cubic perovskite PbCsCl3 by GW (G0W0@PBE) => calculated band gap 3.1 eV
PdTe2, two-dimensional structure by WC => calculated band gap 1.3 eV